| Formula | System | Method | Remark | Change in apparent activation energy relative to the clean surface, both measured from the gas phase [eV] |
|---|---|---|---|---|
| Mo(acac)3* → Mo(CH3C(O)CC(CH3)O)(acac)2* + H* step on molybdenum (110) bearing 24.0 adsorbed B atoms per nm² | 1.75 nm² cell, acac: acetylacetonate | rev-vdW-DF2 | this method missed its lab check on clean surfaces' barriers; the search may have missed a lower arrangement of the layer; the clean surface was searched harder than the layer; it binds differently on the clean surface | 4.83 |
| the reaction MoOCl* → MoO* + Cl* on Si-terminated Mo3Si(110) precovered with 11.8 O per nm² | 1.35 nm² cell | optB88-vdW//rev-vdW-DF2 | the same calculation in rev-vdW-DF2 missed its lab check on clean surfaces' barriers; the layer has a lower arrangement that the search missed; the barrier may be too high, as the path starts above the reactants' lowest state; the surface itself rearranges; the layer rearranges into a higher form than its reference, and a lower one may exist | 1.04 |
| reaction Al(CH3CH(CH2)CH3)3* → Al(CH3CH(CH2)CH3)2* + CH3CH(CH2)CH3* on Al/Ni-terminated NiAl(110) precovered with 1.2 iPr-dad per nm² | 1.64 nm² cell, iPr-dad: 1,4-diisopropyl-1,4-diazabutadiene | rev-vdW-DF2 | this method missed its lab check on clean surfaces' barriers; it binds differently on the clean surface | 0.56 |
| reaction Co(acac)3* → Co(CH3C(O)CHC(CH2)O)(acac)2* + H* on Si-terminated CoSi2(111) precovered with 2.0 acac per nm² | 1.49 nm² cell, acac: acetylacetonate | r2SCAN+rVV10//rev-vdW-DF2 | the same calculation in rev-vdW-DF2 missed its lab check on clean surfaces' barriers; it binds differently on the clean surface | 0.65 |